Calculated properties

| Crystal | Case | Functional | Remark | E_B(Hf 4f7/2) (adsorbate-free surface E_vac = 0, calibrated to one experimental line) [eV] |
|---|---|---|---|---|
| HfO2(-111) (monoclinic, fluorinated, F coverage 18.3 nm⁻²) | surface Hf atom (bonded to 4 O and 4 F; 2.4 Å below the adsorbate-free surface's top heavy atom; one of 3 alike) beside intact adsorbed Sn(NMe2)4, coverage 0.76 × 10¹⁴ cm⁻² | PBEsol ΔSCF on r²SCAN+rVV10 geometries | its lab check passed, but had no case like this; the surface is metastable, as it has a lower form; its calibration, in a metal, may not carry over; a bond of the surface opens; less sure for a transition metal in a compound | 24.06 |